B2GP-PLYP-D3(BJ)//ωB97X-D3(BJ) run on gaseous PdCp, name: (cyclopentadienyl)palladium (remark: not checked against measurements; a structure keeps a stray imaginary mode) finished: vertical IE = 6.90 eV, adiabatic ionization energy (AIE) = 6.76 eV, electron affinity (vertical) = 1.13 eV, EA_ad (rearranged anion structure) = 1.52 eV
B2GP-PLYP-D3(BJ)//ωB97X-D3(BJ) run on gaseous HNSi, name: iminosilylene finished: vertical IE = 10.49 eV, adiabatic ionization energy (AIE) = 10.19 eV